{"compound": "monoclinic MoNa3O6Y2", "space_group": "C2/m", "method": "r²SCAN+U shifted to the HSE06 gap", "static refractive index n(0)": 1.94, "electronic dielectric constant": 3.78, "real part of the complex refractive index at 589 nm": 1.99, "long-wavelength Δn": 0.115, "birefringence at 589 nm": 0.129, "Abbe number": 26}
{"compound": "monoclinic RaCm2F8", "space_group": "C2/m", "method": "r²SCAN shifted to the HSE06 gap", "static refractive index n(0)": 1.59, "electronic dielectric constant": 2.54, "real part of the complex refractive index at 589 nm": 1.60, "long-wavelength Δn": 0.016, "birefringence at 589 nm": 0.017, "Abbe number": 95}